{"compound": "C4H7ONICl", "space_group": "P-1", "method": "r²SCAN+rVV10", "shear modulus [GPa]": 5.7, "Young's modulus [GPa]": 14.9, "Poisson ratio": 0.30, "density [g/cm³]": 2.35, "hydrostatic bulk modulus [GPa]": 11.1, "universal anisotropy index": 2.1}
{"compound": "CaNbO₃", "space_group": "#161", "method": "r2SCAN", "magnetisation [T]": 0.034, "spin polarisation at Fermi level [%]": 10}
{"compound": "Ba2CdCl6", "space_group": "P21/c", "method": "r²SCAN+rVV10 shifted to the HSE06 gap", "refractive index at 589 nm (at 12° from a)": 1.79, "refractive index at 589 nm (at 45° from c)": 1.82, "refractive index at 589 nm (along b)": 1.82}
{"compound": "Mg₂IrPd", "space_group": "#123", "method": "r2SCAN", "elastic constant (C11) [GPa]": 191, "elastic constant (C12) [GPa]": 99.3, "elastic constant (C13) [GPa]": 97.3, "elastic constant (C33) [GPa]": 186, "elastic constant (C44) [GPa]": 78.1, "elastic constant (C66) [GPa]": 85.7}
{"compound": "HfPtZn₂", "space_group": "#63", "method": "r2SCAN", "field gradient Vzz (Hf) [×10²¹ V/m²]": -10.1, "field gradient's asymmetry (Hf)": 0.76, "quadrupole coupling size (Hf) [MHz]": 821, "highest NQR line (Hf) [MHz]": 165, "field gradient Vzz (Zn) [×10²¹ V/m²]": 1.43, "field gradient's asymmetry (Zn)": 0.45}
{"compound": "Rb₂GdScS₄", "space_group": "#164", "method": "r²SCAN+rVV10", "energy above hull [meV/atom]": 18, "cohesive energy [eV/atom]": 4.87, "density [g/cm³]": 4.04}
{"compound": "Nb₃CoB₇", "space_group": "#63", "method": "r2SCAN", "resistivity times mean free path along worst axis [×10⁻¹⁶ Ω m²]": 15.0}
{"compound": "Rb₂TbGaSi₄O₁₂", "space_group": "#15", "method": "r2SCAN", "nearest neighbours (Si–O) [Å]": 1.60, "nearest neighbours (Ga–O) [Å]": 1.81, "nearest neighbours (Tb–O) [Å]": 2.24, "nearest neighbours (Rb–O) [Å]": 2.84}
{"compound": "bcc Th", "method": "r2SCAN", "plasma frequency [eV]": 6.34, "rms Fermi velocity [×10⁵ m/s]": 5.98, "resistivity times mean free path [×10⁻¹⁶ Ω m²]": 8.03}
{"compound": "AgCoS₂", "space_group": "#160", "method": "r2SCAN", "energy above hull [meV/atom]": 45, "cohesive energy [eV/atom]": 3.74, "density [g/cm³]": 5.85}
{"compound": "Rb₂Pb₃Cl₈", "space_group": "#12", "method": "r²SCAN+rVV10", "nearest neighbours (Pb–Cl) [Å]": 2.82, "nearest neighbours (Rb–Cl) [Å]": 3.22}
{"compound": "NaFeCr₂O₈", "space_group": "#12", "method": "r²SCAN+U", "electrons per atom (filled shells, Fe 3d)": 5.6, "band centre from the valence band top (filled shells, Fe 3d) [eV]": -5.69, "electrons per atom (filled shells, Cr 3d)": 3.9, "band centre from the valence band top (filled shells, Cr 3d) [eV]": -3.80, "electrons per atom (filled shells, O 2p)": 4.7, "band centre from the valence band top (filled shells, O 2p) [eV]": -2.36}
{"compound": "Ba₃AgTl₂", "space_group": "#65", "method": "r2SCAN", "states at Fermi level with spin-orbit coupling [per eV per atom]": 0.50}
{"compound": "NbPt₃Al₂", "space_group": "#123", "method": "r2SCAN", "mean Bader charge (Nb) [e]": 1.08, "mean Bader charge (Pt) [e]": -1.79, "mean Bader charge (Al) [e]": 2.14}
{"compound": "MgPd₅Au₆", "space_group": "#65", "method": "r2SCAN", "field gradient Vzz (Mg) [×10²¹ V/m²]": 0.28, "field gradient's asymmetry (Mg)": 0.69, "quadrupole coupling size (Mg) [MHz]": 1.33, "highest NQR line (Mg) [MHz]": 0.369}
{"compound": "Sr₂PdPtGa₄", "space_group": "#38", "method": "r2SCAN", "unscreened plasma energy of free electrons [eV]": 4.41, "least unscreened plasma energy over polarisations [eV]": 3.75, "lowest plasmon [eV]": 12.52, "plasmonic quality −ε1/ε2 at 633 nm": 0.68, "sunlight absorbed by an opaque piece [%]": 39, "daylight through a 10 nm film [%]": 40}